DFT results

The neutral N vacancy (V_{N}) (site 5 of 5) in Ti5NbCN5 (No. 156) (simulation box of 48 atoms) was studied in r2SCAN meta-GGA (remark: doubtful: the k-mesh, or the interpolation on it, may be too coarse), where its density of states N(E) averaged over approximately EF ± 0.4 eV equals 0.386 states/eV per atom. Ga incorporated on the Cd sublattice (Ga_{Cd}) (site 1 of 4) in Cd6S5Se (No. 146) (on 1 of 12 sublattice sites) was studied in DFT (PBEsol) (remark: doubtful), where its ΔE_sub equals 0.8 eV.